Computed values

Compound  Case  Theory  Remark  Energy relative to the wz film [meV per formula unit]
Y-doped layered hexagonal AlN (8.33% of cation sites, layers held flat)  clamped to the wurtzite phase's (0001) plane at 0% biaxial strain, one quasi-random Al44Y4N48 cell  LDA  not checked against measurements  374.9
held-flat layered hexagonal Al0.75Sc0.25N with O on the anion sublattice (6.25% of sites) and compensating vacancies on the cation sublattice (2.08% of sites)  clamped to the wurtzite phase's (0001) plane at 0% biaxial strain, one quasi-random Al35Sc12N45O3 cell  r2SCAN+rVV10  not checked against measurements  282.9
layered hexagonal (held flat) AlN with Ca on 16.7% of the cation sites and Hf on 16.7% of the cation sites  clamped to the wurtzite phase's (0001) plane at +2% biaxial strain, one quasi-random Al32Ca8Hf8N48 cell  r2SCAN  not checked against measurements  208.6
Lu-doped layered hexagonal GaN (33.3% of cation sites, layers held flat)  clamped to the wurtzite phase's (0001) plane at +1% biaxial strain, one quasi-random Ga32Lu16N48 cell  r2SCAN+rVV10  not checked against measurements  293.8